Compound	Space group	Case	Theory	Remark	Maximum zone-center phonon frequency (no LO-TO splitting) [cm-1]	measured
Sc2ZrN3	Immm	-1.5% uniaxial strain along [010]	HSE06 hybrid DFT	without LO-TO splitting	558	-
MgSiPBi	I2_12_12_1, no. 24	-	GGA-PBEsol	without LO-TO splitting	423	-
ScGaSe2O6F2	Pm	-	r2SCAN meta-GGA	without LO-TO splitting	899	-
spinel MgTi2O4	-	-1% [001] uniaxial strain	GGA-PBEsol	without LO-TO splitting	647	-
ZrCl4	I-42m	at 8 GPa	rVV10	without LO-TO splitting	429	-
AgHg2GaTe4	I-42m	-	WC	without LO-TO splitting	199	-
CdHgMn2Te4	P3m1, no. 156	at the lattice parameters of CdHgZn2Te4	r2SCAN meta-GGA	without LO-TO splitting	206	-
BaMgC4	Cmmm, no. 65	-	PET-MAD-S 1.6 (machine-learned potential)	without LO-TO splitting	1925	-
Hf2MnRh	P4/mmm	+0.8% uniaxial strain along [110]	r2SCAN meta-GGA	without LO-TO splitting	246	-
Ag4Zn2Si2Se3S5	P1, no. 1	+4.5% [100] uniaxial strain, lateral dimensions fixed	r2SCAN meta-GGA	without LO-TO splitting	486	-
pyrite-type SnO2	Pa-3, no. 205	+1.5% [110]/[001] shear strain	HSE06 hybrid DFT	without LO-TO splitting	671	unstrained SnO2 (rutile, P42/mnm): highest zone-centre phonon 782 cm⁻¹ (single crystal, B2g, Raman active)
BaSrCo2Ga2Sn4	Amm2	on the lattice of BaSrPt2Ga2Sn4	r2SCAN meta-GGA	without LO-TO splitting	231	-
SbB3P2As2	P3m1, no. 156	-	GGA-PBEsol	without LO-TO splitting	771	-
VB2F8	C2/m	-	rVV10	without LO-TO splitting	1177	-
Zn3CoN	P4/mmm, no. 123	+2% [001] uniaxial strain, lateral dimensions fixed	r2SCAN meta-GGA	without LO-TO splitting	650	-
FrAg4Br5	Immm	-	GGA-PBEsol	without LO-TO splitting	147	-